Calculated properties

| formula | symmetry | functional | result |
|---|---|---|---|
| Ni3Bi2S2 | C2/m | r2SCAN+rVV10 | plasma frequency along a 4.12 eV; plasma frequency along b 3.91 eV; plasma frequency along c 3.95 eV; highest plasma frequency of any direction 4.18 eV |
| Ag2Se2Te | C2/m | r2SCAN+rVV10 | plasma frequency along a 1.93 eV; plasma frequency along b 3.41 eV; plasma frequency along c 3.82 eV; highest plasma frequency of any direction 3.84 eV |
| NbO4Sr2 | I4/mmm | r²SCAN | plasma frequency along a 3.60 eV; plasma frequency along b 3.60 eV; plasma frequency along c 0.30 eV |
| Ba2Rh2Sn | C2/c | r2SCAN+rVV10 | plasma frequency along a 3.10 eV; plasma frequency along b 2.11 eV; plasma frequency along c 2.58 eV; highest plasma frequency of any direction 3.33 eV |
| La3Nb8O24 | C2/m | r²SCAN | plasma frequency along a 2.21 eV; plasma frequency along b 2.41 eV; plasma frequency along c 0.98 eV |
| Hf3LiSe6 | P-31m | r2SCAN+rVV10 | plasma frequency along a 3.29 eV; plasma frequency along b 3.29 eV; plasma frequency along c 0.94 eV; highest plasma frequency of any direction 3.29 eV |
| spinel CuS4Zr2 | - | r2SCAN+rVV10 | plasma frequency along a 3.29 eV; plasma frequency along b 3.29 eV; plasma frequency along c 3.29 eV; highest plasma frequency of any direction 3.29 eV |
| HfSe4Ta | C2/m | r2SCAN+rVV10 | plasma frequency along a 2.03 eV; plasma frequency along b 4.47 eV; plasma frequency along c 3.92 eV; highest plasma frequency of any direction 4.47 eV |
| Co3Sc2Ta | P-3m1 | r2SCAN+rVV10 | plasma frequency along a 3.68 eV; plasma frequency along b 3.68 eV; plasma frequency along c 3.80 eV; highest plasma frequency of any direction 3.80 eV |
| BiIn2S4 | Imma | r2SCAN+rVV10 | plasma frequency along a 2.74 eV; plasma frequency along b 3.61 eV; plasma frequency along c 3.09 eV; highest plasma frequency of any direction 3.61 eV |
| Ag2SbTe | P-6m2 | r2SCAN+rVV10 | plasma frequency along a 6.24 eV; plasma frequency along b 6.24 eV; plasma frequency along c 7.31 eV; highest plasma frequency of any direction 7.31 eV |
| CoIn4 | P4/mmm | r2SCAN+rVV10 | plasma frequency along a 5.52 eV; plasma frequency along b 5.52 eV; plasma frequency along c 3.92 eV; highest plasma frequency of any direction 5.52 eV |
| AsSe3Sn | R3m | r2SCAN+rVV10 | plasma frequency along a 3.22 eV; plasma frequency along b 3.22 eV; plasma frequency along c 2.72 eV; highest plasma frequency of any direction 3.22 eV |
| Ir2SnY2 | Immm | r2SCAN+rVV10 | plasma frequency along a 4.88 eV; plasma frequency along b 3.15 eV; plasma frequency along c 3.54 eV; highest plasma frequency of any direction 4.88 eV |
| Bi2Ir | Pnnm | r2SCAN+rVV10 | plasma frequency along a 4.02 eV; plasma frequency along b 3.39 eV; plasma frequency along c 4.46 eV; highest plasma frequency of any direction 4.46 eV |
| AsCuTe | Pnma | r2SCAN+rVV10 | plasma frequency along a 1.80 eV; plasma frequency along b 1.88 eV; plasma frequency along c 1.75 eV; highest plasma frequency of any direction 1.88 eV |
| titanium tritelluride | P21/m | r2SCAN+rVV10 | plasma frequency along a 5.71 eV; plasma frequency along b 2.60 eV; plasma frequency along c 1.17 eV; highest plasma frequency of any direction 5.71 eV |
| FN2Na2 | R-3m | r2SCAN+rVV10 | plasma frequency along a 2.83 eV; plasma frequency along b 2.83 eV; plasma frequency along c 0.53 eV; highest plasma frequency of any direction 2.83 eV |
| BeBiHf | P4/nmm | r2SCAN+rVV10 | plasma frequency along a 4.63 eV; plasma frequency along b 4.63 eV; plasma frequency along c 4.31 eV; highest plasma frequency of any direction 4.63 eV |
| NiSnZn | F-43m | r2SCAN+rVV10 | plasma frequency along a 8.10 eV; plasma frequency along b 8.10 eV; plasma frequency along c 8.10 eV; highest plasma frequency of any direction 8.10 eV |
| MoTaTe4 | Pmn21 | r2SCAN+rVV10 | plasma frequency along a 3.16 eV; plasma frequency along b 1.92 eV; plasma frequency along c 1.28 eV; highest plasma frequency of any direction 3.16 eV |
| CoTaTe5 | Cmcm | r2SCAN+rVV10 | plasma frequency along a 4.01 eV; plasma frequency along b 2.09 eV; plasma frequency along c 1.98 eV; highest plasma frequency of any direction 4.01 eV |
| Pd3Bi2S2 | C2/m | r2SCAN+rVV10 | plasma frequency along a 4.06 eV; plasma frequency along b 3.65 eV; plasma frequency along c 3.71 eV; highest plasma frequency of any direction 4.09 eV |
| La3Ti4O12 | Amm2 | r2SCAN+rVV10 | plasma frequency along a 2.01 eV; plasma frequency along b 1.87 eV; plasma frequency along c 2.32 eV; highest plasma frequency of any direction 2.32 eV |
| Au4HgIn3 | Pmm2 | r2SCAN+rVV10 | plasma frequency along a 6.42 eV; plasma frequency along b 7.36 eV; plasma frequency along c 6.43 eV; highest plasma frequency of any direction 7.36 eV |
| AlMg | P4/mmm | r2SCAN+rVV10 | plasma frequency along a 9.79 eV; plasma frequency along b 9.79 eV; plasma frequency along c 8.89 eV; highest plasma frequency of any direction 9.79 eV |
| HfSe2Tl | P-3m1 | r2SCAN+rVV10 | plasma frequency along a 4.20 eV; plasma frequency along b 4.20 eV; plasma frequency along c 2.73 eV; highest plasma frequency of any direction 4.20 eV |
| Ba2BiO4 | I4/mmm | r²SCAN | plasma frequency along a 3.43 eV; plasma frequency along b 3.43 eV; plasma frequency along c 0.15 eV |
| Se4SnTa2 | Imm2 | r2SCAN+rVV10 | plasma frequency along a 2.87 eV; plasma frequency along b 1.11 eV; plasma frequency along c 1.81 eV; highest plasma frequency of any direction 2.87 eV |